Calculated properties

At the DFT (r2SCAN) level, Li3BS3 [Pnma] shows a ΔHf of -1.18 eV/atom.
According to PBEsol+SOC, RhAuZn2 [P4/mmm] has a temperature coefficient of resistivity at 300 K of 0.35 % per K, an electrical resistivity at 77 K of 1.5 μΩ·cm, a 8 nm wire resistivity at 300 K along the best of three axes of 23 μΩ·cm, a 300 K current-weighted mean free path of conduction electrons of 28 nm, a Drude lifetime τD at T = 300 K of 30 fs and an electronic thermal conductivity from the Wiedemann–Franz law at 300 K of 92 W/(m·K).